Computed values

1. LiCaClF₂ (#129): r2SCAN meta-GGA magnetization M 0.00 Bohr magnetons per atom
2. tetragonal lutetium beryllium carbide (LuBeC) (No. 131): r2SCAN meta-GGA magnetization M 0.00 Bohr magnetons per atom
3. orthorhombic lead titanium tin oxide (PbTi<sub>2</sub>SnO<sub>6</sub>) (No. 25): r2SCAN meta-GGA formation energy per atom -2.51 eV/atom
4. tetragonal potassium iron sulfide (KFe<sub>2</sub>S<sub>2</sub>) (No. 139): r²SCAN+rVV10 magnetization M 0.00 Bohr magnetons per atom
5. Ir5Si3 (Cmcm): r2SCAN meta-GGA formation energy per atom -0.35 eV/atom
6. hexagonal rubidium silver sulfide (RbAgS) (No. 194): r²SCAN+rVV10 magnetization M 0.00 Bohr magnetons per atom
7. rhombohedral Rb<sub>2</sub>KAu<sub>7</sub> intermetallic (No. 160): r2SCAN meta-GGA formation energy per atom -0.26 eV/atom
8. hexagonal yttrium palladium arsenide (YPdAs) (No. 189): r2SCAN meta-GGA atomic volume 19.3 Å³ per atom
9. trigonal SiAsH (No. 156): r²SCAN+rVV10 magnetization M 0.00 Bohr magnetons per atom
10. C6H2O2Cl4 (P21/c): r²SCAN+D4 atomic volume 14.4 Å³ per atom
11. orthorhombic chromium iron boride (Cr<sub>3</sub>FeB<sub>2</sub>) (No. 43): DFT (PBE) G-modulus 197 GPa, E 483 GPa
12. La5NiPb3 (P63/mcm): r2SCAN meta-GGA ρ 7.87 g/cc, E<sub>hull</sub> (compound itself excluded from the hull) 42 meV atom⁻¹, E<sub>coh</sub> 4.32 eV/atom, density of states at the Fermi energy 0.77 per eV per atom
13. orthorhombic NiPd<sub>8</sub>Al intermetallic (No. 65): DFT (PBE) formation energy per atom -0.26 eV/atom
14. trigonal HoCdIO<sub>6</sub> (No. 163): DFT (PBE) (remark: 4f levels left out) calculated direct gap E<sub>g</sub>^dir 2.00 eV
15. Zr5Nb7N3 (P4/mmm): r2SCAN meta-GGA calculated electronic band gap 0.00 eV
16. monoclinic Th<sub>2</sub>GeO<sub>6</sub> (No. 15): r2SCAN meta-GGA formation energy per atom -3.37 eV/atom